Calculated properties

According to PET-OMat-S (machine-learned potential), Zn₈S₃SeTe₄ (P3m1) has a softest optical mode frequency at q = 0 (negative if unstable) of 20.39 cm^-1, an average lattice thermal conductivity at 300 K of 5.242 W m-1 K-1, a lattice contribution to the thermal conductivity normal to the c axis at 300 K of 5.534 W m-1 K-1, a phonon thermal conductivity along the c-axis at 300 K of 4.659 W m-1 K-1 and an isotopically pure lattice thermal conductivity κ_pure at 300 K, averaged over x, y and z of 5.378 W m-1 K-1. At the PET-OMat-S+D3(BJ) (machine-learned potential) level, RbSnAs (P3m1) shows a softest optical mode frequency at q = 0 (negative if unstable) of 68.34 cm^-1. At the DFT (PBEsol) level, Cs2NaTa3O9 (P-3m1) (remark: doubtful: two programs disagree under PBEsol) shows a softest optical mode frequency at q = 0 (negative if unstable) of -157.9 cm^-1. At the PET-OMat-S (machine-learned potential) level, Mg₂Cu₃S₄Te (R3m) (under uniaxial strain of +1.5% in the [0001] direction) shows a softest optical mode frequency at q = 0 (negative if unstable) of 22.55 cm^-1. According to hybrid DFT (HSE06), Sr4Ag (Pm-3m) has a softest optical mode frequency at q = 0 (negative if unstable) of 38.76 cm^-1. At the DFT (PBEsol) level, CsAgF₅ (C2/m) (lattice parameters set to FrAgF₅ values) shows a softest optical mode frequency at q = 0 (negative if unstable) of 23.25 cm^-1. According to r2SCAN+D3(BJ), H₂HgNCl (Pmma) (+1% [010] uniaxial strain, lateral dimensions fixed) has a softest optical mode frequency at q = 0 (negative if unstable) of 44.52 cm^-1. At the rev-vdW-DF2 level, SnSeTe (P3̄m1) (lattice parameters set to TiSeTe values) shows a softest optical mode frequency at q = 0 (negative if unstable) of 36.63 cm^-1. According to hybrid DFT (HSE06), Ag₂HgGeS₄ (I4̄2m) (ε_biax = -2% in the (001) plane) has a softest optical mode frequency at q = 0 (negative if unstable) of 29.46 cm^-1. At the SevenNet-l3i5 (machine-learned potential) level, MnSnAl (P42/mmc) shows a softest optical mode frequency at q = 0 (negative if unstable) of -32.89 cm^-1. At the hybrid DFT (HSE06) level, NbV₂C (Cmcm) shows a softest optical mode frequency at q = 0 (negative if unstable) of 180.2 cm^-1. At the DFT (LDA) level, SnSi5 (P3m1) shows a softest optical mode frequency at q = 0 (negative if unstable) of 70.14 cm^-1.